First-principles data

r2SCAN+rVV10 run on CoNiPt2Se8 (P1) finished: formation energy = -0.4 eV atom⁻¹
PET-OMat-S (machine-learned potential) run on Hf2Si (dihafnium silicide) (I4/mcm), point defect Zn_Si, 1 in every 8 substituted finished: substitutional energy = 1.9 eV
PET-MAD-S 1.6 (machine-learned potential) run on ScPt3Al2 (P63/mmc), (10-10) surface, 3.7-Å-thick slab finished: γ_surf = 2.0 J/m²
B1WC run on Ga5N2As3 (C2) finished: theoretical largest E_g near the Fermi energy = 1.049 eV, theoretical energy of the lowest unoccupied state relative to the highest occupied state = 1.049 eV